orthorhombic MgAl$_2$O$_4$ [Cmcm], +1% uniaxial strain along [001]; TM; E(ε) − E(0) 0.895 meV atom⁻¹; uniaxial stress σ (positive in tension) 3.598 GPa
rhombohedral CaZn$_3$SeTe$_3$ [R3m], +0.8% biaxial strain in the (0001) plane; DFT-PBEsol; E(ε) − E(0) 0.952 meV atom⁻¹; average in-plane stress (tensile positive) 0.639 GPa
Co2Zn2Ge [P-3m1], -1.6% uniaxial strain along [11-20]; MACE-MPA-0 (machine-learned potential); E(ε) − E(0) 1.497 meV atom⁻¹; uniaxial stress σ (positive in tension) -2.130 GPa
tetragonal ordered Mg$_{0.5}$Cd$_{0.5}$GeAs$_2$ [I-4], +1% uniaxial strain along [100]; PET-OMat-S (machine-learned potential); E(ε) − E(0) 0.452 meV atom⁻¹; uniaxial stress σ (positive in tension) 0.536 GPa
cubic TiNH [F-43m], +4.5% shear strain between [001] and [110]; DFT (LDA); E(ε) − E(0) -0.165 meV atom⁻¹; shearing stress 1.684 GPa
trigonal CsAgHfF$_6$ [P312], +4.5% shear strain between [1-100] and [11-20]; vdW-DF-cx; E(ε) − E(0) 0.441 meV atom⁻¹; shearing stress 0.161 GPa
tetragonal ordered Zn$_2$Se$_{0.5}$S$_{0.5}$Po [I-4], +2% uniaxial strain along [110]; DFT-r2SCAN; E(ε) − E(0) 2.061 meV atom⁻¹; uniaxial stress σ (positive in tension) 1.266 GPa
rhombohedral CdGa$_4$Bi$_4$Te [R3m], -1.5% biaxial strain in the (11-20) plane; PET-OMat-S+D3(BJ) (machine-learned potential); E(ε) − E(0) 3.386 meV atom⁻¹; average in-plane stress (tensile positive) -1.125 GPa
Si4Ge3Sn [Cm], -3% biaxial strain in the (001) plane, other dimensions held; PET-OMAD-S (machine-learned potential); E(ε) − E(0) 19.96 meV atom⁻¹; average in-plane stress (tensile positive) -4.798 GPa
tetragonal Ag$_4$TiTe$_4$ [I-42m], -4.5% biaxial strain in the (110) plane; r2SCAN+rVV10; E(ε) − E(0) 28.01 meV atom⁻¹; average in-plane stress (tensile positive) -3.644 GPa
MnP-type PdSi, -1% biaxial strain in the (001) plane; PET-OMAD-S (machine-learned potential); E(ε) − E(0) 1.896 meV atom⁻¹; average in-plane stress (tensile positive) -2.116 GPa
graphite (C) [P63/mmc], +1.2% shear strain between [11-20] and [0001]; GFN1-xTB (tight binding); E(ε) − E(0) 0.003 meV atom⁻¹; shearing stress 0.011 GPa